{"compound": "an extra W atom in amorphous Ti38B25N37", "system": "relaxed from the largest voids, mean over sites", "method": "PBEsol on r2SCAN geometries", "remark": "not checked against measurements; a learned potential made the glass; the glass settled further at some sites", "solution energy (against bulk W) [eV]": 0.30}
{"compound": "a-BN (sp²)", "system": "one H2 molecule, at one cell's lowest site, centred 2.99 Å from the nearest atom of the undisturbed glass, closest contact H to N 2.99 Å", "method": "PBE0-D3(BJ) on r2SCAN+rVV10 geometries", "remark": "not checked against measurements; the glass is a bond-switching model; for the intact gas, which may also react with the glass", "solution energy (from the free gas, negative if bound) [eV]": -0.18}
{"compound": "excess Zn atom dissolved in methylated organosilicate (SiCOH), one –CH3 per Si", "system": "charge +1, Fermi level at mid-gap, mean over cells' lowest sites", "method": "HSE06 on r2SCAN geometries", "remark": "not checked against measurements; the glass is a bond-switching model", "solution energy (against a free Zn atom) [eV]": 1.25}
{"compound": "molybdenum mononitride (MoN)", "space_group": "Pnma", "system": "Al dopant on a N site (Al_N)", "method": "DFT (r2SCAN)", "remark": "not checked against measurements; the perfect host can distort, which makes this less sure", "solution energy (against bulk Al and N2) [eV]": 6.45}